Compound  Space group  Case  Method  Remark  Result
Ag1 Ga1 O8 Se2  C2/m, no. 12  neutral V_O (site 1 of 3), supercell size: 48 atoms, reference: pure elements  r²SCAN+D3(BJ)-ATM  -  formation energy 1.08 eV
Ni4 P2 Zr1  P4₂/mnm, no. 136  W_Zr, sublattice concentration 1/4  PBEsol  -  substitution energy 3.29 eV
Nb2 Pd1 Si2  P4/mbm, no. 127  (100) face, d_slab = 19.1 Å  r2SCAN  -  average distance from each atom to its closest neighbor 2.469 Å; z_max − z_min of the slab's atomic positions 17.88 Å; minimum interatomic distance 2.337 Å
Fe4 Pd1 Pt5  P4/mmm, no. 123  Ni_Fe (site 2 of 2), x_Ni = 25%  vdW-DF-cx  -  mean density of states in a window of roughly ±0.4 eV centred on EF 1.071 states/eV per atom; near-EF spin polarization -24.53 %; total magnetic moment per cell 11.34 μ_B; largest local magnetic moment (spin contribution) 3.006 μ_B
Cr1 F6 Sr1  R3̄m, no. 166  -  r2SCAN  -  largest local magnetic moment (spin contribution) 2.028 μ_B
Cu2 Pd3  P4/mmm, no. 123  (001) face, d_slab = 9.0 Å  HSEsol  doubtful: it includes the strain energy of another functional's geometry  surface energy γ 1.71 J/m^2
Ir1 W3  Pm3̄n, no. 223  -  LAK  -  mean density of states in a window of roughly ±0.4 eV centred on EF 0.865 states/eV per atom
Ba1 In1 Rh2  -  film with its surfaces parallel to the (101̄0) planes, thickness: approx. 12 Å, indexing: ordered cell, substitution: Cu for outermost Rh  LDA  -  work function Φ 2.98 eV
Pb4 S2 Se1 Te1  P1̄, no. 2  As_Te, sublattice concentration 1/4  PBEsol  -  substitution energy 1.20 eV
S4 Sn1 Ti1  P222₁, no. 17  Sb_Sn, sublattice concentration 1/4  WC  -  calculated largest gap near EF 0.574 eV; calculated energy of the lowest unoccupied state relative to the highest occupied state 0.000 eV
Rb2CdZn2S4  C2/m  (010) surface, 7.7 Å film  LDA  -  calculated smallest direct gap 1.702 eV
Cd1 Mg1 Te5 Zn3  Imm2, no. 44  (100) face, d_slab = 4.4 Å  HSE06  -  calculated electronic band gap 2.98 eV
Pt3In7  Im-3m  Bi substituting for In (4-fold site), 1 in 28  HSEsol  -  mean density of states in a window of roughly ±0.4 eV centred on EF 0.202 states/eV per atom
α-germanium monotelluride  -  Na_Ge, sublattice concentration 1/16  HSE06  doubtful: it includes the strain energy of another functional's geometry  substitution energy -1.27 eV
Ag1 Al1 Ru1 Ti1  I4̄m2, no. 119  (100) face, d_slab = 7.5 Å  r2SCAN  -  average distance from each atom to its closest neighbor 2.539 Å; z_max − z_min of the slab's atomic positions 6.048 Å; minimum interatomic distance 2.407 Å
niobium subcarbide (Nb₂C)  P3̄m1, no. 164  Mn_Nb, sublattice concentration 1/18  r2SCAN  -  a-axis lattice constant 3.123 Å; cell parameter along the c axis 4.960 Å; average of the 3 shortest interatomic distances from the doping site 2.167 Å; ΔV_atom/V_atom -1.063 %